DFT results

DFT (PBE) gives Ba4AlFeNb2O12 (Amm2) a longest distance from Ba to its first shell of neighbours of 3.078 Å. DFT (PBE) predicts that Zn2Ba (Imma, no. 74) (-3% biaxial strain parallel to (001)) has a longest distance from Ba to its first shell of neighbours of 4.458 Å. DFT (PBE) predicts that Ti3SrBa2O9 (Pmm2, no. 25) (uniaxial strain ∥ [010]: +1%) has a longest distance from Ba to its first shell of neighbours of 2.981 Å and a mean transverse strain of -0.418 %. DFT (PBE) gives Zr5CaBa4O15 (Cmmm, no. 65) (uniaxial strain ∥ [001]: -1%) a longest distance from Ba to its first shell of neighbours of 3.104 Å and a mean transverse strain of 0.212 %. DFT (PBEsol) gives Ti2SrBaO6 (Pmm2, no. 25) (uniaxial strain ∥ [100]: +1.5%) a longest distance from Ba to its first shell of neighbours of 2.863 Å and a mean transverse strain of -0.464 %. DFT (PBE) predicts that perovskite ZrBaS3 (-3% biaxial strain parallel to (010)) has a longest distance from Ba to its first shell of neighbours of 3.559 Å and a strain normal to the (010) plane of 2.629 %. DFT (PBE) predicts that Ba3Cd2As4 (C2/m) (-0.5% biaxial strain in the (100) plane) has a longest distance from Ba to its first shell of neighbours of 4.051 Å and a strain normal to the (100) plane of 0.273 %. DFT (PBEsol) predicts that TaYBa2F12 (C222, no. 21) (uniaxial strain ∥ [010]: +2%) has a longest distance from Ba to its first shell of neighbours of 3.092 Å and a mean transverse strain of -1.021 %. DFT (PBE) predicts that Ba2SI2 (Ibam, no. 72) (uniaxial strain ∥ [010]: -1.5%) has a longest distance from Ba to its first shell of neighbours of 2.994 Å and a mean transverse strain of 0.668 %. DFT (PBE) predicts that BaSrGa8 (C2/m) (-1% uniaxial strain along [100]) has a longest distance from Ba to its first shell of neighbours of 3.561 Å and a mean transverse strain of 0.302 %. r2SCAN meta-GGA predicts that Ti2CaBaO6 (Amm2, no. 38) has a longest distance from Ba to its first shell of neighbours of 2.899 Å. DFT (PBE) predicts that SnBa2 (Pnma, no. 62) (uniaxial strain ∥ [001]: +3%) has a longest distance from Ba to its first shell of neighbours of 3.736 Å and a mean transverse strain of -0.980 %. r2SCAN meta-GGA predicts that Mg4CaBaP4 (P2/m, no. 10) (+2% biaxial strain parallel to (100)) has a longest distance from Ba to its first shell of neighbours of 3.232 Å and a strain normal to the (100) plane of -1.087 %. DFT (PBEsol) gives Bi2Ba2O2Se3 (C2/m, no. 12) (uniaxial strain ∥ [010]: +0.75%) a longest distance from Ba to its first shell of neighbours of 2.625 Å and a mean transverse strain of -0.203 %. DFT (PBE) predicts that Sn2ZrBa3O9 (Cmmm, no. 65) (-0.75% biaxial strain parallel to (001)) has a longest distance from Ba to its first shell of neighbours of 2.985 Å and a strain normal to the (001) plane of 0.465 %. DFT (PBEsol) gives Zr2PbBaO6 (Pmm2, no. 25) (uniaxial strain ∥ [010]: +1%) a longest distance from Ba to its first shell of neighbours of 3.145 Å and a mean transverse strain of -0.238 %. DFT (PBE) predicts that orthorhombic perovskite TiBaO3 (uniaxial strain ∥ [010]: +3%) has a longest distance from Ba to its first shell of neighbours of 3.155 Å and a mean transverse strain of -0.155 %. DFT (PBEsol) gives BaPI (Cc, no. 9) (+2.4% biaxial strain parallel to (100)) a longest distance from Ba to its first shell of neighbours of 3.512 Å and a strain normal to the (100) plane of -2.914 %. DFT (PBEsol) gives YBCO (YBa2Cu3O7) (+2% uniaxial strain along [100]) a longest distance from Ba to its first shell of neighbours of 2.978 Å and a mean transverse strain of -0.689 %. r2SCAN meta-GGA predicts that ZnBaF4 (Cmc21, no. 36) has a longest distance from Ba to its first shell of neighbours of 3.001 Å. r2SCAN meta-GGA predicts that Ba3ZrTi2O9 (Pmm2) has a longest distance from Ba to its first shell of neighbours of 3.005 Å. DFT (PBE) gives NiCoSrBaO5 (Pmmm, no. 47) (at a pressure of 8 GPa) a longest distance from Ba to its first shell of neighbours of 2.744 Å and a change in volume of -5.820 %. r2SCAN meta-GGA gives TlCu2LaBa2O7 (Pmm2, no. 25) (uniaxial strain ∥ [001]: +0.5%) a longest distance from Ba to its first shell of neighbours of 2.939 Å and a mean transverse strain of -0.163 %. DFT (PBE) gives RuTiBa2O6 (Amm2, no. 38) (+1.5% biaxial strain parallel to (001)) a longest distance from Ba to its first shell of neighbours of 2.905 Å and a strain normal to the (001) plane of -0.817 %.